Computed values

Within DFT (PBEsol), omega-phase titanium ((11-20) biaxial strain, ε = +0.8%) is found to have a mean density of states in a window of roughly ±0.2 eV centred on EF of 0.983 states/eV per atom, a strain-induced change in total energy of 1.473 meV/atom and a ⟨σ∥⟩ (tension positive) of 1.853 GPa. Experiment gives TiC (Fm-3m) a longitudinal speed of sound of 10.09 km/s (ceramic, 96% dense, pulse-echo ultrasonic), a transverse speed of sound of 6.1 km/s (ceramic, 96% dense, pulse-echo ultrasonic) and a Debye temperature of 841 K. rock-salt titanium carbide was studied in PET-OMat-S (machine-learned potential), where its speed of sound (longitudinal, polycrystalline) equals 9.669 km/s, its transverse sound velocity vt of the polycrystalline aggregate equals 5.747 km/s and its Debye temperature from elastic wave velocities equals 873.6 K.